When HfC (space group P6_3mc, hexagonal) is calculated with GGA-PBEsol, the density is 11.12 g/cm³, the mean distance to the nearest neighbour is 2.177 Å, the lattice constant a is 3.772 Å, the lattice constant c is 9.233 Å and the mean distance from the Hf site to its 4 nearest neighbours is 2.199 Å. Measurements on HfC (fcc, Fm-3m) find a density of 12.67 g/cm³.
We ran GGA-PBEsol on Fe2CoPdB2 (space group Cm, monoclinic) and found that its magnetic moment is 0.89 μB/atom.